Crystal, Symmetry, Case, Theory, Remark, Surface energy [J/m2], experiment
ordered Cd0.75Zn0.25O(010) surface, C2/m, 4.9 Å thick, PBE+D3(BJ), doubtful: it includes the strain energy of another functional's geometry, 1.32, -
Ni2CoSi6(10-10) surface, P-3m1, 13.2 Å thick, r²SCAN, doubtful: it includes the strain energy of another functional's geometry, 1.78, -
gallium(III) sulfide(11-20) surface, R-3, 9.3 Å thick, GGA-PBEsol, doubtful: it includes the strain energy of another functional's geometry, 0.22, -
monoclinic InGaO3, C2/m, "(001) surface, 11.8 Å film", MACE-MPA-0 (machine-learned potential), -, 1.25, -
HfZrN2, P-6m2, "(11-20) surface, 7.9 Å film", GGA-PBEsol, -, 2.84, -
fcc aluminum(110) surface, -, 8.5 Å thick, GGA-PBEsol, -, 1.19, "Al (fcc, Fm-3m): mean surface energy = 1.14 J/m²"
MnFe2Co, P3m1, "(11-20) surface, 6.1 Å film", PET-OMat-S (machine-learned potential), -, 2.74, -
HfZr, R-3m, "(10-10) surface, 4.6 Å film", PET-MAD-S 1.6 (machine-learned potential), -, 1.76, -
PtNiGe2, P21/c, "(010) surface, 11.9 Å film", GGA-PBE, doubtful: it includes the strain energy of another functional's geometry, 0.95, -
ordered PbS0.8Se0.2(11-20) surface, R-3m, 8.6 Å thick, BLYP, doubtful: it includes the strain energy of another functional's geometry, 0.12, -
fluorite-type nickel disilicide(111) surface, -, 12.4 Å thick, GGA-PBEsol, -, 1.20, -
NiPdCoFe3(010) surface, Cm, 5.4 Å thick, EAM (force field), -, 1.72, -
Ga2Co(001) surface, P4/mmm, 11.4 Å thick, GGA-PBE, -, 1.13, -
BaPtZnGa, R3m, "(11-20) surface, 6.6 Å film", GGA-PBEsol, -, 0.81, -
MnSn2, I4/mcm, "(101) surface, 6.2 Å film", r²SCAN, doubtful: it includes the strain energy of another functional's geometry, 0.64, -
CrNbGe(10-10) surface, P-62m, 17.4 Å thick, PET-OMat-S (machine-learned potential), -, 2.29, -
cobalt(001) surface, Fm-3m, 3.5 Å thick, GGA-PBE, -, 2.45, "Co (Fm-3m): mean surface energy = 2.282 J/m² (high temperature, near melting point)"
2H-AgCoO2, P63/mmc, "(11-20) surface, 7.2 Å film", MACE-MPA-0 (machine-learned potential), -, 0.95, -
FeLaSi(100) surface, P4/nmm, 12.1 Å thick, revPBE, doubtful: it includes the strain energy of another functional's geometry, 1.25, -
BeSnP2, I-42d, "(110) surface, 5.7 Å film", BLYP, doubtful: it includes the strain energy of another functional's geometry, 0.72, -
2H-zinc sulfide(11-20) surface, -, 5.7 Å thick, PET-OMAD-S (machine-learned potential), -, 0.49, -
silver subfluoride(11-20) surface, P-3m1, 7.2 Å thick, GGA-PBEsol, doubtful: it includes the strain energy of another functional's geometry, 0.80, -
NbWMo2, Cmm2, "(010) surface, 4.5 Å film", GGA-PBE, -, 2.69, -
PtPdTe2(010) surface, P2_1/m, 4.0 Å thick, GGA-PBEsol, -, 0.68, -